Simulation summary

Crystal  Symmetry  System  Theory  Remark  Enthalpy of formation [eV atom⁻¹]
Re₃Te₂Se₂Br  P1̄, #2  two-dimensional structure, 1L  PBE  doubtful: it includes the strain energy of another functional's geometry  -0.3